Calculated properties

GLLB-SC run on TiSi2C3 in P3m1, -4.5% biaxial strain in the (0001) plane, other dimensions held finished: hole effective mass (harmonic mean over directions) = 0.859 mₑ
r2SCAN+D3(BJ) run on CdPbSSe in R3m, at a pressure of 1 GPa finished: hole effective mass (harmonic mean over directions) = 0.438 mₑ